{"formula": "Sc2C3N6", "sg": "#167", "case": "Pb_Sc defect, substitution level 1/8", "xc": "DFT-r2SCAN", "unit cell dimension a [Å]": 6.040, "cell parameter along the c axis [Å]": 29.11, "avg. dopant–NN distance (6 neighbors) [Å]": 2.435, "ΔV/V (per-atom volumes) [%]": 3.277}
{"formula": "YInSnBr6", "sg": "#149", "xc": "DFT-PBEsol", "unit cell dimension a [Å]": 7.407, "cell parameter along the c axis [Å]": 6.827, "density ρ [g cm⁻³]": 4.106, "mean nearest-neighbour (NN) spacing [Å]": 2.852, "shortest nearest-neighbor distance [Å]": 2.783}